## F diffusion along the coherent interface of Ir(111) with Ru(0001), surface cell ratio 1:1, misorientation 0°, Ru strain ε1 = 0.5%, ε2 = 0.5%
GGA-PBEsol results
remark: the same calculation in r2SCAN missed its lab check; an idealized interface
diffusion barrier of the F_IrV_Ir pair along [-101]: 2.49 eV
diffusion barrier of the F_IrV_Ir pair along [1-21]: 2.49 eV
fluorine interstitial migration energy in the [-101] direction: 1.01 eV
fluorine interstitial migration energy in the [1-21] direction: 1.01 eV